Calculated properties

orthorhombic CaGe [Cmcm] was studied in r2SCAN, where its permittivity at 633 nm (ε1) equals 15 and its permittivity at 633 nm (ε2) equals 12.

Cs3PaU2As6 [C2/m] was studied in r2SCAN+rVV10, where its sizes of spin moments (with spin-orbit coupling, U) equals 1.48 μB.

orthorhombic La$_{5}$RuGa$_{2}$ [Pbam] was studied in r2SCAN, where its formation energy equals -0.49 eV/atom.

K2Pu2HfSe6 [C2/m] was studied in r2SCAN+rVV10, where its mean Bader basin volume (K) equals 22.2 Å³, its mean Bader basin volume (Pu) equals 21.5 Å³, its mean Bader basin volume (Hf) equals 13.5 Å³ and its mean Bader basin volume (Se) equals 38.0 Å³.

monoclinic LiAgPu$_{2}$Se$_{4}$ [P2/m] was studied in r2SCAN, where its electron mass (along b) equals 6.2 m_e, its electron mass (at 6° from the normal to the ab plane) equals 14 m_e and its electron mass (at 6° from a) equals 35 m_e.

Within r2SCAN, tetragonal Zr$_{4}$RhBi$_{2}$ [I4/mcm] is found to have a nearest neighbours (Rh–Rh) of 2.67 Å, a nearest neighbours (Zr–Rh) of 2.79 Å and a nearest neighbours (Zr–Bi) of 3.07 Å.

Within HSE06, rhombohedral GeSb$_{2}$Se$_{4}$ [R$\bar{3}$m] is found to have a calculated least direct gap of 0.41 eV, a calculated band gap with spin-orbit coupling of 0.31 eV and a calculated least direct gap with spin-orbit coupling of 0.31 eV.

Within HSE06, monoclinic C$_{12}$H$_{10}$Cu$_{2}$N$_{4}$O$_{8}$ [P2$_{1}$/c] is found to have a calculated band gap of 3.41 eV.

Within r2SCAN+rVV10, Na3PoS2 [Ibam] is found to have a width of hyperbolic range of 0.90 eV and a mean interband ε2 from 800 to 2500 nm of 1.8.

tetragonal TaW$_{3}$ [P4/mmm] was studied in r2SCAN (remark: metallic, and in good metals electrons carry most of the heat), where its electronic thermal conductivity by Wiedemann Franz at 300 K equals 180 W/(m K), its bulk over shear modulus equals 2.23, its longitudinal sound speed equals 5.00 km/s, its transverse sound speed equals 2.65 km/s, its mean sound speed equals 2.96 km/s, its Debye temperature equals 348 K and its minimum lattice thermal conductivity equals 0.89 W/(m K).

Within r2SCAN, monoclinic La$_{4}$AuO$_{7}$ [C2/m] is found to have a permittivity at 633 nm (ε1) of 4.0 and a permittivity at 633 nm (ε2) of 0.10.

orthorhombic ZnSi$_{2}$P$_{3}$ [Imm2] was studied in r2SCAN, where its unscreened plasma energy of free electrons equals 4.27 eV, its least unscreened plasma energy over polarisations equals 1.15 eV, its lowest plasmon equals 17.96 eV, its interband onset equals 1.74 eV, its sunlight absorbed by an opaque piece equals 60 % and its daylight through a 10 nm film equals 63 %.